Simulation summary

compound & symmetry & system & functional & remark & E$_{vac}$ − E$_F$ [eV] \\
\hline
Mn3B2 & P4/mbm & (101) surface, 5.1 Å film & GGA-PBEsol & - & 4.33 \\
WPd$_3$ & - & (100)-oriented film, about 9 Å thick ({0001} on the underlying hexagonal axes) & HSE12s & - & 5.09 \\
(11$\bar{2}$0)-oriented V$_4$InC$_2$Sb surface & P$\bar{6}$m2 & 6.1 Å film & GGA-PBEsol & - & 4.11 \\
FePbO$_3$ & R$\bar{3}$ & atomically thin sheet, 1 layer & LDA & doubtful & 3.67 \\
Zr2Pt2AlBi & I-42d & (110) surface, 4.5 Å film & optB88-vdW & - & 3.68 \\
tetratantalum hafnium pentacarbide (HfTa$_4$C$_5$) & I4/m & (001) surface plane, 8.9 Å film & r²SCAN & - & 3.42 \\
(010)-oriented Zr$_2$Ti$_3$Ge$_4$ surface & P2$_1$/c & 6.9 Å film & LDA & - & 3.49 \\
Zr$_3$TiSe$_2$Te$_6$ & P2/m & atomically thin sheet, 2 layers & r2SCAN+D3(BJ) & - & 5.03 \\
CaCu2Ge & P63/mmc & (10-10) surface, 10.7 Å film & r2SCAN+SOC & - & 3.24 \\
(110)-oriented HfCu$_2$ surface & I4/mmm & 11.5 Å film & v2-sregTM & - & 4.42 \\
(001)-oriented Mn$_3$P surface & Cmcm & 8.6 Å film & r²SCAN & not the ground state & 3.82 \\
Nb$_3$Mo$_2$Ru & - & (010)-oriented film, about 14 Å thick ({110} on the underlying cubic axes), with Pt for the outermost Ru & LDA & - & 4.70 \\
(100)-oriented VHfTaC$_3$ surface & I4mm & 7.8 Å film & HSE06 & - & 3.77 \\
Y$_2$IrGe & - & (010)-oriented film, about 8 Å thick (on the ordered crystal's own axes) & MVS & - & 3.54 \\
Ta7Rh6 & R-3m & (10-11) surface, 4.4 Å film & HSE06 & - & 4.11 \\
(100)-oriented La$_4$SnSe$_3$ surface & I4/mmm & 15.4 Å film & r²SCAN & - & 2.75 \\